{"compound": "trigonal CoBr2", "space_group": "P-3m1", "method": "r²SCAN+D3", "remark": "D3 may have made this false", "formation energy [eV per atom]": -0.63, "experiment": "formation enthalpy = -55.5 kcal/mol, or -0.802 eV/atom (298 K)"}